Simulation summary

Q: What does PBEsol+U+V give for V3Ca5O13 in No. 176 (element: V)?
A: The mean U by linear response is 6.25 eV, the mean V to the ligands by linear response is 1.83 eV and the d share of the valence-band top by PBEsol+U+V is 0.00 %.

Q: What does DD-r2SCANH with spin-orbit coupling give for La3Si6N11 in No. 100?
A: The excess of the least direct gap over the band gap by DD-r2SCANH is 0.00 eV.

Q: What does DFT-HSE06 give for sulvanite-type TaCu3Te4?
A: The computed least direct gap is 2.28 eV and the computed band gap with spin-orbit coupling is 1.67 eV.

Task: estimate the DFT-r2SCAN result for Ir3RuNa4Ge4 in No. 111.
Answer: density 7.49 g/cm³, energy above competing phases 3 meV/atom, cohesive energy 4.32 eV/atom and states at Fermi level 0.31 per eV per atom

Task: estimate the DFT-r2SCAN result for Ta8Ir8Sr15NaO48 in No. 1.
Answer: energy of formation -2.63 eV/atom

Q: What does rev-vdW-DF2 give for ZnMg2BiTe5 in No. 156?
A: The net moment is 0.00 μB/atom.

Q: What does an optimally tuned hybrid (PBE-based) give for B6AsP5 in No. 157?
A: The tuned share of exact exchange at short range is 23.6 % and the spread of the Wannier function that it's tuned on is 2.92 Å².

Q: What does DFT-r2SCAN give for the (010) surface of NbGaSi in Fdd2 (remark: on (010), next to Nb)?
A: The barrier to splitting adsorbed H2 in r2SCAN is 0.25 eV and the transition-state energy for splitting H2 in r2SCAN is -0.21 eV.

Task: estimate the DFT-r2SCAN result for ordered WSe1.5S0.5 in No. 160.
Answer: net moment 0.00 μB/atom

Task: estimate the DFT-r2SCAN result for Zr4C3Bi in No. 194.
Answer: computed band gap 0.00 eV

Task: estimate the r2SCAN+rVV10 result for CoAlSi2Te6 in R3.
Answer: density 5.54 g/cm³, energy above competing phases 50 meV/atom and cohesive energy 3.55 eV/atom

Q: What does DFT-r2SCAN give for V2La3O7 in No. 12?
A: The volume is 13.1 Å³/atom.